Computed values

PBEsol on r2SCAN geometries run on Ta on W's site in amorphous WSi2, mean over sites (remark: not checked against measurements; a learned potential made the glass) finished: energy of substitution with Ta and W chemical potentials taken from the bulk elements = -0.40 eV
rev-vdW-DF2 run on Al in place of one Ir atom in the top plane of the stepped Ir(211) surface (remark: this method missed its lab check on pure metals) finished: E_sub (Al replacing Ir, solid Al and Ir as references) = -2.27 eV, segregation energy relative to the equivalent site 4.6 Å below the surface (negative if this site is favored) = -1.00 eV
rev-vdW-DF2 run on N in place of one Al atom 5.3 Å below the Al-terminated Al3Ta(110) surface, N relaxes off the site (remark: this method missed its lab check on pure metals) finished: substitutional impurity formation energy (μ_N set by gaseous NH3 minus 3/2 H2, μ_Al by bulk solid Al) = 2.22 eV
r2SCAN+rVV10 on rescaled rev-vdW-DF2 geometries run on substitutional In impurity at a lattice site 4.6 Å beneath the (110) surface of Ta (remark: the same calculation in rev-vdW-DF2 missed its lab check on pure metals) finished: substitutional impurity formation energy (μ_In set by gaseous InH3 minus 3/2 H2, μ_Ta by bulk solid Ta) = -2.08 eV
RPBE on rescaled rev-vdW-DF2 geometries run on Hf in place of one Si atom 6.1 Å below the Si-terminated CoSi2(111) surface (remark: the same calculation in rev-vdW-DF2 missed its lab check on pure metals; the thin clean slab is slightly more stable with its upper planes slid) finished: E_sub (Hf replacing Si, solid Hf and Si as references) = 0.43 eV
rev-vdW-DF2 run on As in place of one Mo atom in the top plane of the Mo(111) surface (remark: this method missed its lab check on pure metals) finished: substitutional impurity formation energy (μ_As set by gaseous AsH3 minus 3/2 H2, μ_Mo by bulk solid Mo) = -3.02 eV, segregation energy relative to the equivalent site 5.2 Å below the surface (negative if this site is favored) = -2.86 eV
PBEsol on r2SCAN geometries run on amorphous Ru46W28N26 with one Ru atom replaced by Cu, averaged over sites (remark: not checked against measurements; a learned potential made the glass; only 2 sites gave a value) finished: energy of substitution with Cu and Ru chemical potentials taken from the bulk elements = 0.51 eV
BEEF-vdW on rescaled rev-vdW-DF2 geometries run on F in place of one Ni atom in the top plane of the ferromagnetic Ni(111) surface, F relaxes off the site (remark: the same calculation in rev-vdW-DF2 missed its lab check on pure metals) finished: ΔE_sub for μ(F) = E(HF gas) − ½ E(H2 gas) and μ(Ni) = E(FM solid Ni) = 0.43 eV, segregation energy relative to the equivalent site 4.0 Å below the surface (negative if this site is favored) = -2.50 eV
rev-vdW-DF2 run on substitutional Si at the Ti site 4.2 Å below the Al-terminated γ-TiAl(110) surface, Miller indices refer to the four-atom cell (remark: this method missed its lab check on pure metals) finished: E_sub (Si replacing Ti, solid Si and Ti as references) = 0.01 eV
rev-vdW-DF2 run on Mg_Pt in PtSi(011) (Si-terminated, site depth 4.0 Å), b < a < c setting (remark: this method missed its lab check on pure metals) finished: E_sub (Mg replacing Pt, solid Mg and Pt as references) = 1.54 eV
rev-vdW-DF2 run on Ge-substituted tetragonal WSi2(112) (Si-terminated, one Si → Ge, site depth 0.5 Å) (remark: this method missed its lab check on pure metals) finished: E_sub (Ge replacing Si, solid Ge and Si as references) = 0.05 eV, segregation energy relative to the equivalent site 4.4 Å below the surface (negative if this site is favored) = -0.61 eV
RPBE on r2SCAN geometries run on amorphous Ta50N32O18 with one Ta atom replaced by Ti, averaged over sites (remark: not checked against measurements; a learned potential made the glass) finished: energy of substitution with Ti and Ta chemical potentials taken from the bulk elements = -1.15 eV
RPBE on rescaled rev-vdW-DF2 geometries run on Pt-doped stepped Rh(211) (one dopant atom on the Rh site 0.7 Å below the surface) (remark: the same calculation in rev-vdW-DF2 missed its lab check on pure metals) finished: E_sub (Pt replacing Rh, solid Pt and Rh as references) = -0.36 eV, segregation energy relative to the equivalent site 4.5 Å below the surface (negative if this site is favored) = -0.29 eV
RPBE on r2SCAN geometries run on amorphous Ni60Nb40 with one Nb atom replaced by Ir, averaged over sites (remark: not checked against measurements; a learned potential made the glass; only 2 sites gave a value) finished: energy of substitution with Ir and Nb chemical potentials taken from the bulk elements = -0.43 eV
BEEF-vdW on rescaled rev-vdW-DF2 geometries run on Ni in place of one Pd atom 1.9 Å below the Pd(100) surface (remark: the same calculation in rev-vdW-DF2 missed its lab check on pure metals) finished: ΔE_subst with ferromagnetic Ni(s) as source and Pd(s) as sink = 0.23 eV
BEEF-vdW on rescaled rev-vdW-DF2 geometries run on Zn-substituted tetragonal MoSi2(112) (Si-terminated, one Si → Zn, site depth 0.5 Å) (remark: the same calculation in rev-vdW-DF2 missed its lab check on pure metals) finished: E_sub (Zn replacing Si, solid Zn and Si as references) = 0.19 eV, segregation energy relative to the equivalent site 4.4 Å below the surface (negative if this site is favored) = -1.08 eV